Formula, Case, Theory, Remark, Result
Ga-Zn-O in the amorphous phase (Ga:Zn at. ratio 1:5), "Zn atom (bonded to 3 O and 1 H; to 4 O without the defect; 1.90 Å from the defect) at an O vacancy holding one H (charge +1; as H on metal; the missing O was bonded to 1 Ga and 3 Zn; nearest metals Zn at 1.7 Å, Zn at 2.1 Å, Zn at 2.2 Å, Ga at 3.0 Å and Zn at 3.4 Å)", r²SCAN, such values missed their lab check; a learned potential made the glass, ⁶⁷Zn quadrupolar coupling constant C_Q 33.3 MHz; quadrupolar asymmetry 0.80
Ga-Zn-O in the amorphous phase (Ga:Zn at. ratio 1:1), "Zn atom (bonded to 4 O and 1 H; to 4 O without the defect; 2.21 Å from the defect) at an O vacancy holding one H (charge +1; as H on metal; the missing O was bonded to 2 Ga and 1 Zn; nearest metals Ga at 1.8 Å, Ga at 1.9 Å, Zn at 2.6 Å, Zn at 2.9 Å and Ga at 3.3 Å)", LAK on r2SCAN geometries, such values missed their lab check; a learned potential made the glass, ⁶⁷Zn quadrupolar coupling constant C_Q 17.9 MHz
In-Zn-O in the amorphous phase (In:Zn at. ratio 1:2), "Zn atom (bonded to 4 O; 3.18 Å from the defect) at interstitial H (charge -1; as H on metal; nearest metals Zn at 1.6 Å, In at 1.8 Å, Zn at 2.4 Å, Zn at 2.9 Å and Zn at 3.1 Å)", HSE06 on r2SCAN geometries, such values missed their lab check; a learned potential made the glass; usually not the lowest form at this charge, ⁶⁷Zn quadrupolar coupling constant C_Q 24.0 MHz
amorphous Ga-Zn oxide (Ga:Zn = 1:2), "Zn atom (bonded to 4 O; 3.38 Å from the defect) at an O vacancy holding two H (charge +2; as one H on metal and a hydroxyl; the missing O was bonded to 4 Zn; nearest metals Zn at 1.8 Å, Zn at 1.9 Å, Zn at 2.1 Å, Zn at 2.4 Å and Zn at 3.4 Å)", r²SCAN, "such values missed their lab check; a learned potential made the glass; the sign means little, as η is near 1", ⁶⁷Zn quadrupolar coupling constant C_Q 15.5 MHz; quadrupolar asymmetry 0.96
amorphous In-Ga-Zn oxide (In:Ga:Zn = 5:1:6), "Zn atom (bonded to 4 O; 3.98 Å from the defect) at interstitial H (charge -1; as a hydroxyl; nearest metals Zn at 2.4 Å, Zn at 2.4 Å, Zn at 2.4 Å, Ga at 2.6 Å and In at 2.7 Å)", LAK on r2SCAN geometries, "such values missed their lab check; a learned potential made the glass; it may ionize in a larger cell; metals trap two of the electrons, and in HSE06 such forms are almost never as stable as charge +1; includes a lasting rearrangement of the glass", ⁶⁷Zn quadrupolar coupling constant C_Q -17.8 MHz
amorphous In-Zn oxide (In:Zn = 1:5), "Zn atom (bonded to 4 O at 1.94 to 2.03 Å) (the highest in coupling of 3 such), defect-free, quenched sample 6", LAK on r2SCAN geometries, such values missed their lab check; a learned potential made the glass, ⁶⁷Zn quadrupolar coupling constant C_Q 26.7 MHz
"In-Ga-Zn oxide (amorphous, 2:1:3 metal atomic ratio)", "Zn atom (bonded to 4 O at 1.94 to 1.97 Å), defect-free, melt-quenched sample 6", LAK on r2SCAN geometries, such values missed their lab check; a learned potential made the glass, ⁶⁷Zn quadrupolar coupling constant C_Q 18.0 MHz